{"compound": "LiSi2P3", "space_group": "Imm2", "method": "rev-vdW-DF2", "mean electron effective mass [electron masses]": 0.32}
{"compound": "LiNbO3-type ZnSnO3", "space_group": "R3c", "system": "+4.5% uniaxial strain along [1-100], other dimensions held", "experimental value": "unstrained ZnSnO3 (R3c): band gap 3.4 eV", "method": "DD-r²SCANH", "computed smallest direct gap [eV]": 3.598}
{"compound": "AgMgAsS4", "space_group": "I-4", "method": "MACE-MPA-0 (machine-learned potential)", "remark": "without LO-TO splitting", "highest zone-center phonon frequency [cm⁻¹]": 351}
{"compound": "Pb5SnSe3Te3", "space_group": "P3m1", "method": "GFN1-xTB (tight binding)", "shear modulus (Hill average) [GPa]": 48.70, "Young's modulus (Hill average) [GPa]": 125.3, "elastic constant C11 [GPa]": 165.8, "elastic constant C12 [GPa]": 41.71, "elastic constant C13 [GPa]": 86.75, "elastic constant C33 [GPa]": 118.2}
{"compound": "YNi4Ge", "space_group": "Cmmm", "method": "r2SCAN", "remark": "without LO-TO splitting", "highest zone-center phonon frequency [cm⁻¹]": 312}
{"compound": "MgHg2Se2Te", "space_group": "Imm2", "method": "PBEsol", "remark": "without LO-TO splitting", "highest zone-center phonon frequency [cm⁻¹]": 276}
{"compound": "intermetallic Zr2AgAuZn2", "space_group": "Amm2", "method": "SevenNet-0 (machine-learned potential)", "volume [Å³ per atom]": 18}
{"compound": "ScSbSe3", "space_group": "P21/m", "system": "ε_[100] = +2%, uniaxial", "method": "PET-OMAD-S+D3(BJ) (machine-learned potential)", "lowest optical phonon at the zone centre (negative if imaginary) [cm⁻¹]": 52.27}